Calculated properties

Compound  Case  Method  Remark  Result
tricarbonyl(1,3-cyclohexadiene)ruthenium adsorbed on bare monoclinic WO3(001)  coverage 0.92 per nm², intact  r2SCAN+rVV10  -  minimum O-W distance between adsorbate O and surface W 2.62 Å; largest-magnitude change in Ru-C bond length on adsorption (signed) -0.018 Å; largest-magnitude change in C-O bond length on adsorption (signed) 0.012 Å
gas-phase reaction GeH2I2 → GeHI2 + H  -  r2SCAN-D4//PBE0-D3(BJ)  -  bond dissociation enthalpy, ΔH_298 302.2 kJ/mol
the reaction MoOI2* → MoOI* + I* on Mo(111)  -  optB88-vdW//rev-vdW-DF2  this method puts whole depositions too far uphill; a bond is so stretched that an adsorbate may be little more than its pieces  energy of reaction with all species adsorbed separately -0.20 eV
dried a-SiO<sub>2</sub> slab with a free OH coverage of 1.4 nm⁻² and strained Si exposed at the surface  O atom (in C4H8O; bonded to C, and to Si of the surface) of reacted butanal (inserted into a surface Si-O bond), coverage 0.69 per nm²  HSE06 ΔSCF on r2SCAN+rVV10 geometries  not checked against measurements; one small patch, and a learned potential made the glass; the surface is metastable, as it has a lower form; other products may be lower  core-level O 1s binding-energy shift (relative to O bonded to C in gaseous butanal) -0.15 eV
outward diffusion of N at the Pt(111) surface  2.1 N atoms/nm², from its most stable site up to 2.15 Å deep to that on the surface  rev-vdW-DF2  -  overall energy barrier without zero-point correction 0.18 eV; ZPE correction to E<sub>a</sub> -0.02 eV; frequency factor at 300 °C 7.7e+12 s⁻¹
AlN  Na diffusing interstitially, path: the lowest for long-range travel within one plane, charge +1  DFT (r2SCAN)  depends on the cell's size; not checked against measurements  lowest eigenvalue of the saddle-point elastic dipole tensor relative to the orientation-averaged ground state (positive for lattice expansion) -0.8 eV; middle principal value of the elastic dipole difference between the transition state and the orientational average of the ground state, positive for expansion -0.6 eV; maximum eigenvalue of the elastic dipole difference P<sub>saddle</sub> − ⟨P<sub>gs</sub>⟩, with ⟨ ⟩ the average over orientations (positive = expansive) 16.1 eV
gaseous Si(O)MeCl  name: chloro(methyl)oxosilicon  r2SCAN-D4//ωB97X-D3(BJ)  not checked against measurements  vertical ionization potential 10.47 eV; adiabatic ionization energy 9.97 eV; adiabatic EA 1.17 eV; negative-ion vertical detachment energy 2.22 eV
an isolated pair of neutral As and Tc atoms  lowest electronic state found, relative to the separate atoms  scalar-relativistic Hartree-Fock  not checked against measurements  V(r = 0.7 Å) 659.3 eV; V(r = 0.8 Å) 405.0 eV; V(r = 0.9 Å) 258.5 eV; V(r = 1 Å) 167.5 eV; V(r = 1.1 Å) 109.5 eV; V(r = 1.2 Å) 71.66 eV